Relaxed structures from a DFT study of these cases:
- interstitial Ar in RuO2 (P42/mnm)
- a neutral O vacancy in RuO2 (P42/mnm)
- Ar trapped at a vacancy of O in RuO2 (P42/mnm)
- a neutral Ru vacancy in RuO2 (P42/mnm)
- Ar trapped at a vacancy of Ru in RuO2 (P42/mnm)
- Ar migration by the interstitial mechanism in RuO2 (P42/mnm)

They can include metastable forms, forms that only their symmetry keeps from distorting, and reference structures, such as a clean host or a free molecule. Many lattices were held, and may come from another functional. Learned potentials proposed many of the starting structures, and made any amorphous part.

A supercell (1 Ar, 96 O and 47 Ru atoms), relaxed in r2SCAN:
144
Lattice="8.9758 8.9758 0 -8.9758 8.9758 0 0 8.9758 9.3422" pbc="T T T"
Ar 0.003 0.006 0
O -1.348 3.076 0
Ru -4.484 4.486 0
Ru 0.006 4.487 0
O -3.12 5.853 0
O 1.374 5.854 0
O -5.893 7.622 0
O -1.365 7.605 0
O 3.123 7.602 0
Ru -4.484 8.977 0
Ru 0.005 8.973 0
Ru 4.489 8.971 0
O -3.117 10.344 0
O 1.372 10.344 0
O 5.899 10.325 0
O -7.385 10.559 0
O -5.818 12.128 0
O -1.367 12.093 0
O 3.126 12.096 0
Ru -4.483 13.462 0
Ru -0.001 13.461 0
O -3.15 14.798 0
O 1.354 14.87 0
O -1.577 16.364 0
O -0.869 5.362 1.547
O -3.609 8.103 1.547
O 3.614 9.845 1.547
O 0.874 12.587 1.547
O 0.87 3.631 1.57
O 3.618 5.359 1.559
Ru -2.241 6.73 1.553
Ru 2.246 6.73 1.553
O 0.88 8.098 1.554
O 5.346 8.107 1.569
O -5.339 9.841 1.569
O -0.872 9.849 1.554
Ru -6.701 11.246 1.575
Ru -2.239 11.216 1.553
Ru 2.246 11.219 1.553
Ru 6.731 11.221 1.586
O -3.61 12.588 1.559
O 5.372 12.582 1.554
O -0.864 14.316 1.57
O 3.61 14.342 1.554
Ru -2.267 15.681 1.574
Ru 2.25 15.702 1.586
O 7.994 9.959 1.948
O 0.987 16.966 1.945
Ru -0.004 4.499 3.118
O 1.378 5.851 3.114
O -1.37 7.6 3.107
O 3.125 7.598 3.114
Ru -4.473 8.969 3.118
Ru 0.004 8.973 3.095
Ru 4.477 8.98 3.119
O -3.119 10.348 3.114
O 1.376 10.348 3.107
O -5.837 12.109 3.115
O -1.371 12.095 3.114
O 3.116 12.087 3.116
Ru 0.008 13.45 3.118
Ru -4.483 13.462 3.112
Ru 4.491 13.462 3.116
O -3.131 14.816 3.115
O 5.866 14.837 3.115
O -1.384 16.562 3.125
O 1.391 19.339 3.124
O 5.783 10.395 3.153
O 7.557 12.169 3.153
O 1.424 14.756 3.152
O 3.198 16.529 3.152
Ru 0.004 17.95 3.15
O 0.881 8.097 4.645
O -0.874 9.849 4.645
O -0.866 5.37 4.679
O -3.601 8.106 4.679
O 3.606 9.842 4.679
Ru -6.726 11.221 4.673
Ru -2.261 11.237 4.664
Ru 2.249 11.221 4.67
Ru 6.715 11.237 4.678
O -3.62 12.599 4.662
O 0.871 12.578 4.679
O 5.355 12.599 4.68
O -5.347 14.325 4.662
O -0.866 14.346 4.663
O 3.628 14.325 4.68
Ru -6.708 15.684 4.664
Ru -2.243 15.704 4.673
Ru 2.268 15.685 4.678
Ru 6.732 15.704 4.67
O -3.6 17.082 4.663
O 0.881 17.074 4.697
O -0.873 18.826 4.697
O 3.606 18.818 4.663
O 0.871 21.554 4.663
O -1.386 7.586 6.217
Ru 0.003 8.973 6.191
O -3.192 10.394 6.19
O 1.391 10.362 6.218
O -5.859 12.087 6.227
O 3.138 12.109 6.228
O -1.418 12.168 6.19
Ru -4.484 13.462 6.226
Ru -0.004 13.474 6.224
Ru 4.492 13.462 6.23
O -7.552 14.755 6.19
O -3.109 14.838 6.227
O 1.378 14.827 6.228
O 5.844 14.816 6.228
O -5.779 16.529 6.19
O -1.369 16.577 6.236
O 3.126 16.574 6.228
Ru -4.473 17.944 6.224
Ru 0.004 17.95 6.247
Ru 4.477 17.955 6.224
O -3.119 19.324 6.228
O 1.376 19.324 6.236
O -1.371 21.071 6.228
Ru 0.008 22.425 6.224
O -0.982 9.957 7.395
O -7.99 16.965 7.397
Ru -2.244 11.22 7.756
Ru 2.275 11.245 7.768
O -3.603 12.582 7.788
O 0.87 12.607 7.773
O -5.366 14.342 7.787
O -0.869 14.338 7.796
O 3.618 14.335 7.783
Ru -6.726 15.702 7.756
Ru -2.24 15.706 7.789
Ru 2.247 15.706 7.789
Ru 6.709 15.68 7.768
O -3.609 17.078 7.795
O 0.88 17.074 7.788
O 5.346 17.083 7.773
O -5.339 18.817 7.773
O -0.871 18.825 7.788
O 3.614 18.821 7.796
Ru -2.239 20.192 7.789
Ru 2.247 20.195 7.79
O -3.61 21.564 7.783
O 0.875 21.562 7.795
O -0.864 23.292 7.772
